DFT results

Within r²SCAN, strontium bismuth niobate (SrBi2Nb2O9) (space group No. 36) is found to have a shear modulus of 55 GPa and a Young's modulus of 131 GPa.
Pm-3m TbHg(110) on P-4m2 InGaAs2(100) [zincblende (110)], fit 2 was studied in r2SCAN+rVV10 (remark: this method failed a lab check: work of separation), where its work of separation equals 1.69 J/m².
Within r2SCAN+rVV10, a Cu2CdSiS4 (010)/Sb2Te2Se (0001) stack is found to have a work of separation of 0.270 J/m², a shortest distance across of 3.52 Å and an interface dipole of 0.0321 eV.
FeAs2 (010) covered by Ho2O2Se (0001) was studied in r2SCAN+rVV10 with HSE06 band edges (remark: 4f levels left out), where its valence offset (film less substrate) equals 0.0497 eV and its conduction offset (film less substrate) equals 1.69 eV.
a SrCl2 (111)/InP (111)B stack was studied in r2SCAN+rVV10, where its work of separation equals 0.211 J/m², its shortest distance across equals 2.68 Å and its interface dipole equals -1.11 eV.
Within r²SCAN, La on InAs(001) is found to have an interface energy of -4.65 J/m².
Within r2SCAN+rVV10, a Li (110)/CuAl (001) stack, fit 4 is found to have a work of separation of 2.06 J/m², a shortest distance across of 2.38 Å and a contact potential of -1.25 eV.
Within r2SCAN+rVV10, Fm-3m Yb(111) on Pm-3m YB6(111) is found to have a work of separation of 1.87 J/m², a shortest distance across of 2.51 Å and a contact potential of -1.42 eV.
Within r2SCAN with HSE06 band edges, amorphous SiO2 with a Zn3Lu overlayer (remark: a learned potential made the glass; doubtful) is found to have a hole barrier of 5.61 eV.
Within r2SCAN+rVV10 with HSE06 band edges, zinc-blende BN (110) covered by GeSe (001) is found to have a valence offset (film less substrate) of 2.44 eV and a conduction offset (film less substrate) of -2.02 eV.
monolayer WSi2N4 on Pd(111) was studied in r2SCAN+rVV10, where its unrelaxed work of separation equals 0.637 J/m², its spacing equals 2.76 Å, its work function of the contact equals 5.30 eV and its change of vacuum level on adding the sheet equals -1.12 eV.
the NiGe (001)/AgInTe2 (001) interface was studied in r2SCAN+rVV10 with HSE06 band edges (remark: this method failed a lab check: a barrier's change between two metals on one substrate), where its electron barrier equals 0.394 eV and its hole barrier equals 0.403 eV.
Mg2Si (111) covered by CaF2 (111) was studied in r2SCAN+rVV10 with HSE06 band edges, where its valence offset (film less substrate) equals -7.08 eV and its conduction offset (film less substrate) equals 1.87 eV.
the TiIr3 (110)/GeSe (001) interface was studied in r2SCAN+rVV10 with HSE06 band edges (remark: this method failed a lab check: a barrier's change between two metals on one substrate), where its electron barrier equals 0.846 eV and its hole barrier equals 0.486 eV.
Within r2SCAN+rVV10, an Ag (110)/PrScO3 (001) stack is found to have a shortest distance across of 2.20 Å and an interface dipole of 0.426 eV.
Within r2SCAN+rVV10, Cmcm LaRh(010) on Fm-3m SrO(100) (remark: this method failed a lab check: work of separation) is found to have a work of separation of 0.705 J/m².
Cu alloyed with Ba (T = 800 K) was studied in r²SCAN, where its free energy of segregation to grain boundaries equals -2.24 eV, its segregation energy at the deepest site equals -2.83 eV and its volume added per dissolved atom equals 25.4 Å³.
TeO2 (110) covered by PbSe (111) was studied in r2SCAN+rVV10 with HSE06 band edges, where its valence offset (film less substrate) equals 2.25 eV and its conduction offset (film less substrate) equals -1.57 eV.
Within r2SCAN+rVV10, Fdd2 Au2O3(110) on P4/nmm LaCuOS(001) is found to have a work of separation of 2.91 J/m², a shortest distance across of 1.81 Å and an interface dipole of 2.44 eV.
Within r2SCAN+rVV10, C2/m BiS2(10-1) on Fd-3m Si(111) is found to have a shortest distance across of 2.14 Å.
Within HSE06+SOC, the GaAs/Ge heterojunction on Ge(110) (remark: this method failed a lab check: barrier for electrons) is found to have an electron barrier from the first layer into the second of -0.00792 eV. In the lab, the interface of Ge with GaAs shows a conduction band offset of 0.27 eV (GaAs's edge is the higher).
Within r2SCAN+rVV10 with HSE06 band edges, 4H SiC (0001)A covered by ilmenite-type CaSnO3 (01-12) is found to have a valence offset (film less substrate) of -2.58 eV and a conduction offset (film less substrate) of -0.921 eV.
a V2C (010)/InGaSb2 (100) [zincblende (110)] stack was studied in r2SCAN+rVV10, where its shortest distance across equals 2.02 Å and its interface dipole equals -0.598 eV.
the CoSi2 (110)/Ba2SnO4 (001) interface was studied in r2SCAN+rVV10 with HSE06 band edges (remark: this method failed a lab check: a barrier's change between two metals on one substrate), where its electron barrier equals 2.29 eV and its hole barrier equals 2.13 eV.
a ScF3 (100)/FeP2 (101) stack was studied in r2SCAN+rVV10, where its work of separation equals 0.643 J/m², its shortest distance across equals 1.99 Å and its interface dipole equals 0.273 eV.
a Mo/Ga2AsSb (110) stack was studied in r2SCAN with HSE06 band edges (remark: this method failed a lab check: a barrier's change between two contacts on one III–V crystal; this method failed a lab check: a barrier's change between two nitrides or other such compounds on Si or Ge), where its electron barrier equals 0.0553 eV and its hole barrier equals 0.356 eV.
Within HSE06 with r2SCAN's spin-orbit shift, a bilayer with YOBr on top of arsenene is found to have a theoretical lower sheet's gap of 2.12 eV and a theoretical upper sheet's gap of 5.89 eV.
Within r2SCAN+rVV10, P4/mmm TiAl(110) on Pmc21 InGaN2(100) [wurtzite (11-20)] (remark: this method failed a lab check: work of separation) is found to have a work of separation of 3.39 J/m².
Within r2SCAN+rVV10, a SrCl2 (110)/Ge (110) stack is found to have a work of separation of 0.433 J/m², a shortest distance across of 2.38 Å and an interface dipole of -0.961 eV.
a ScNi2 (100)/La2O2S (0001) stack was studied in r2SCAN+rVV10, where its shortest distance across equals 1.95 Å and its interface dipole equals 1.88 eV.
Within r2SCAN+rVV10 with HSE06 band edges, C2/c PrNbO4(22-1) on F-43m AlAs(111)B, fit 2 (remark: 4f levels left out) is found to have a valence offset (film less substrate) of -3.55 eV and a conduction offset (film less substrate) of -0.294 eV.
Ge/In0.75Al0.25P on GaAs(110) was studied in HSE06+SOC (remark: this method failed a lab check: barrier for electrons), where its electron barrier from the first layer into the second equals 0.225 eV.